DFT results

wurtzite GaN, pair made of substitutional Mn on the Ga site and an interstitial Be atom (Mn_{Ga}–Be_{i}), lowest-energy structure taken separately for each charge
functional: HSE06
remark: the pair may not be bound; a charge isn't stable at this strain; not checked against measurements
change in defect formation energy at +2% biaxial strain in the (001) plane for charge state +3, with the Fermi level at the VBM: -46 meV